Calculated properties

Pb5SnS6 in P2/m, at 4.5 GPa by PET-MAD-S 1.6 (machine-learned potential) → V/N 25 A^3/atom
CoFe5Rh2 in No. 139, -2.25% (001) biaxial strain by r2SCAN → V/N 12 A^3/atom
Li2CdGeTe4 in I-42m by GAM → V/N 34 A^3/atom
CrMo8 in No. 139 by PET-OMAD-S (machine-learned potential) → V/N 15 A^3/atom